{"compound": "palladium indium gallium oxide PdIn6Ga2O8", "space_group": "#225", "system": "calculated at 600 K", "method": "r2SCAN", "phonon frequency below which 50% of the heat is carried for a grain size of 100 nm [cm^-1]": 63, "phonon frequency below which 90% of the heat is carried for a grain size of 100 nm [cm^-1]": 140}
{"compound": "Ga2 Si1 Te1", "space_group": "#122", "system": "calculated at 300 K", "method": "r²SCAN+rVV10", "κ_lat (a axis) [W/mK]": 13, "κ_L along b [W/mK]": 13, "lattice thermal conductivity along the c axis [W/mK]": 11}
{"compound": "mercury sulfide HgS", "space_group": "#176", "method": "r²SCAN + SOC", "remark": "The undoped crystal's own electrons and holes change the coefficient by 10 μV/K or more up to 10¹⁸ per cm³ at 300 K, up to 10¹⁹ at 600 K and up to 10²⁰ at 900 K, and the second set's often at heavier doping and lower temperature too. Those values, of which some even have their sign reversed, hang on the gap, and on giving electrons and holes the same relaxation time. r2SCAN usually makes a gap too narrow. HSE06 gives these bands a gap of 0.67 eV", "intrinsic conductivity normalised by the relaxation time τ at 300 K [×10¹⁸ per Ω m s]": 0.21, "intrinsic conductivity normalised by the relaxation time τ at 600 K [×10¹⁸ per Ω m s]": 1.1, "intrinsic conductivity normalised by the relaxation time τ at 900 K [×10¹⁸ per Ω m s]": 2.3}
{"compound": "Ho(SeO3)F", "space_group": "P21/c", "method": "r2SCAN", "V/N [Å³/atom]": 13}